[r2SCAN+rVV10] BCl3 adsorbed on an α-cristobalite SiO2(101) slab carrying 4.9 Si-H per nm², associative (non-dissociative) adsorption at 0.61 nm⁻²: d_min(Cl_ads···Si_surf), nonbonded = 3.75 Å, maximum change in B–Cl bond length upon adsorption = 0.003 Å